corundum-type Lu2S3(0001) surface, 6.0 Å thick layer by GGA-PBEsol -> surface energy γ 1.02 J m-2
monoclinic GeSiN2O(100) surface [P21], 14.4 Å thick layer by PBE+D3(BJ) (remark: doubtful: it includes the strain energy of another functional's geometry) -> surface energy γ 1.83 J m-2
tetragonal Co2NiSi6(100) surface [I4/mmm], 3.8 Å thick layer by PET-OMat-S (machine-learned potential) -> surface energy γ 1.51 J m-2
monoclinic ordered Sn0.5Si0.5O2(010) surface [Pc], 16.0 Å thick layer by MACE-MPA-0+D3(BJ) (machine-learned potential) -> surface energy γ 0.80 J m-2